DFT results

According to HSE06 on r2SCAN geometries, a Ga atom (neighbours O at 1.76, 1.79 and 1.81 Å; nearest metal Zn at 3.10 Å; 2.25 Å from the defect) at an O vacancy (charge +2; the missing O was bonded to 1 In and 2 Ga; nearest metals Ga at 2.2 Å, In at 2.5 Å, Ga at 2.7 Å, Ga at 3.2 Å and In at 3.7 Å) in amorphous InGaZnO4 (cooled at 3 K/ps) (remark: such values missed their lab check; a learned potential made the glass; includes a lasting rearrangement of the glass) has a C_Q(⁷¹Ga) of 65.5 MHz and an asymmetry parameter η of the electric field gradient tensor of 0.37.